monoclinic Te2 Zr1(001) (C2/m), film 14.5 angstroms in thickness
functional: HSE
theoretical band gap: 0.00 eV

tetragonal Al2 La1 Sc2 (P4/mbm)
functional: HISS+SOC
theoretical band gap: 0.00 eV

monoclinic ordered Al₀.₅In₀.₅B₄P₃Sb₂ (Pm)
functional: r²SCAN
theoretical band gap: 0.35 eV

monoclinic Ge5 Si1(110) (C2/m), film thickness: 7.6 Å, termination: H
functional: HSEsol
theoretical band gap: 2.35 eV